First-principles data

Task: estimate the r2SCAN meta-GGA result for Y<sub>3</sub>PdSn<sub>3</sub> in #12.
Answer: Y 4d orbital occupancy per atom 2.1, normalized first moment of the occupied Y 4d projected density of states about E<sub>F</sub> -1.96 eV, Pd 4d orbital occupancy per atom 9.3, normalized first moment of the occupied Pd 4d projected density of states about E<sub>F</sub> -3.35 eV, Sn 5s orbital occupancy per atom 1.3 and normalized first moment of the occupied Sn 5s projected density of states about E<sub>F</sub> -7.73 eV

Task: estimate the r2SCAN meta-GGA result for Ba<sub>3</sub>Ge<sub>2</sub> in #127.
Answer: Ba 5p orbital occupancy per atom 6.0, normalized first moment of the occupied Ba 5p projected density of states about E<sub>F</sub> -14.00 eV, Ge 4s orbital occupancy per atom 1.7, normalized first moment of the occupied Ge 4s projected density of states about E<sub>F</sub> -7.53 eV, Ge 4p orbital occupancy per atom 3.8 and normalized first moment of the occupied Ge 4p projected density of states about E<sub>F</sub> -1.34 eV

Q: What does r2SCAN meta-GGA give for Nb2Fe6B in I4/mmm?
A: The Nb 4d orbital occupancy per atom is 4.4, the normalized first moment of the occupied Nb 4d projected density of states about E<sub>F</sub> is -2.56 eV, the Fe 3d orbital occupancy per atom is 6.8, the normalized first moment of the occupied Fe 3d projected density of states about E<sub>F</sub> is -2.36 eV, the B 2p orbital occupancy per atom is 2.8 and the normalized first moment of the occupied B 2p projected density of states about E<sub>F</sub> is -4.35 eV.

Task: estimate the r2SCAN meta-GGA result for SnF<sub>4</sub> (tin tetrafluoride) in #88.
Answer: Sn 5s orbital occupancy per atom 0.6, DOS-weighted average of E − E<sub>VBM</sub> over occupied Sn 5s states -5.78 eV, Sn 5p orbital occupancy per atom 0.7, DOS-weighted average of E − E<sub>VBM</sub> over occupied Sn 5p states -3.45 eV, F 2p orbital occupancy per atom 5.6 and DOS-weighted average of E − E<sub>VBM</sub> over occupied F 2p states -1.66 eV

Q: What does r2SCAN meta-GGA give for TiIrGe in #190?
A: The Ti 3d orbital occupancy per atom is 2.8, the normalized first moment of the occupied Ti 3d projected density of states about E<sub>F</sub> is -2.36 eV, the Ir 5d orbital occupancy per atom is 8.0, the normalized first moment of the occupied Ir 5d projected density of states about E<sub>F</sub> is -3.53 eV, the Ge 4s orbital occupancy per atom is 1.4 and the normalized first moment of the occupied Ge 4s projected density of states about E<sub>F</sub> is -9.73 eV.

Task: estimate the r2SCAN meta-GGA result for NiZnSn in #129.
Answer: Sn 5p orbital occupancy per atom 3.2 and normalized first moment of the occupied Sn 5p projected density of states about E<sub>F</sub> -3.34 eV

Q: What does r2SCAN meta-GGA give for La<sub>2</sub>CuGe<sub>2</sub> in #12?
A: The La 5d orbital occupancy per atom is 2.2, the normalized first moment of the occupied La 5d projected density of states about E<sub>F</sub> is -2.05 eV, the La 4f orbital occupancy per atom is 0.2, the normalized first moment of the occupied La 4f projected density of states about E<sub>F</sub> is -1.57 eV, the Cu 3d orbital occupancy per atom is 9.7 and the normalized first moment of the occupied Cu 3d projected density of states about E<sub>F</sub> is -3.26 eV.

Q: What does r2SCAN+rVV10 give for CaLa<sub>5</sub>S<sub>6</sub> in #12?
A: The La 5d orbital occupancy per atom is 2.1, the La 4f orbital occupancy per atom is 0.2, the normalized first moment of the occupied La 4f projected density of states about E<sub>F</sub> is -2.69 eV, the S 3p orbital occupancy per atom is 4.6 and the normalized first moment of the occupied S 3p projected density of states about E<sub>F</sub> is -4.61 eV.